First-principles data

compound & symmetry & theory & remark & formation energy [eV atom⁻¹] & experiment \\
\hline
CsRbSn$_2$O$_3$ & R$\bar{3}$m & r2SCAN+rVV10 & - & -1.62 & - \\
Ta4CN & C2/m & r²SCAN & - & -0.84 & - \\
Mg$_2$LiAg & Fm$\bar{3}$m & r²SCAN & - & -0.20 & - \\
InAl$_4$N$_2$Sb$_3$ & R3m & SOGGA11 & - & 0.02 & - \\
Mo$_2$CGe & R3m & DFT-LDA & doubtful: it includes the strain energy of another functional's geometry & -0.12 & - \\
Al$_4$NP$_2$As & Pm & DFT-LDA & - & -0.70 & - \\
CdHg$_2$Zn$_2$S$_5$ & R3m & GGA-PBEsol & - & -0.51 & - \\
NbPtGa & F$\bar{4}$3m & SCAN & - & -0.94 & - \\
CsAg2Cl2I & P21/m & GGA-PBEsol & - & -0.97 & - \\
InAl4P4As & R3m & GGA-PBEsol & - & -0.46 & - \\
Ga2GeS & I-42d & optB88-vdW & doubtful: it includes the strain energy of another functional's geometry & -0.37 & - \\
K$_2$PBr$_5$ & I4mm & r²SCAN & - & -1.26 & - \\
TaTiRu3Co3 & P4mm & r²SCAN & - & -0.12 & - \\
BaCdAg2Zn & F222 & HSE & - & -0.19 & - \\
ScAlGa & Cmcm & WC & - & -0.52 & - \\
Pt$_2$AuZn & Pmm2 & GGA-PBEsol & - & -0.20 & - \\
VAu$_4$ & I4/m & MACE-MPA-0 (machine-learned potential) & not the ground state & 0.02 & - \\
SrCaSb$_4$ & P$\bar{1}$ & r²SCAN & - & -0.76 & - \\
Cd2SnO4 & Pbam & OFR2 & - & -1.45 & - \\
rutile IrO$_2$ & - & r2SCAN+D3(BJ) & - & -0.95 & formation enthalpy = -242 kJ/mol (tetragonal) \\
Ga$_4$Bi$_2$AsSb & P3m1 & DFT-LDA & doubtful: it includes the strain energy of another functional's geometry & -0.03 & - \\
In4SbN3 & Pm-3m & PET-OMAD-S (machine-learned potential) & - & 0.83 & - \\
AlBiS$_2$ & P2/c & GGA-PBEsol & - & -0.82 & - \\
MgLi$_2$SnSe$_4$ & I$\bar{4}$ & GGA-PBEsol & - & -0.92 & - \\
CaAu$_5$ & F$\bar{4}$3m & GGA-PBEsol & - & -0.40 & - \\
InAlTe$_3$ & Cc & r²SCAN & - & -0.51 & - \\
Ti6RhTe2 & P-62m & mBEEF & - & -0.58 & - \\
Cu$_3$P & P6$_3$22 & MACE-MPA-0 (machine-learned potential) & - & 0.11 & Cu3P (P63cm): formation enthalpy = -152.3 kJ/mol, or -0.3946 eV/atom (298 K) \\
Ca$_3$Mg$_3$Ge$_2$O$_2$ & Fmm2 & TPSS & doubtful: it includes the strain energy of another functional's geometry & -1.38 & - \\
BaGaSb & P3m1 & DFT-LDA & - & -0.73 & - \\
MoZr$_3$Nb$_2$N$_6$ & P$\bar{6}$m2 & PET-MAD-S 1.6 (machine-learned potential) & - & -1.46 & - \\
NiPd$_3$Si$_8$ & Pm$\bar{3}$m & HSE & doubtful: it includes the strain energy of another functional's geometry & -0.24 & - \\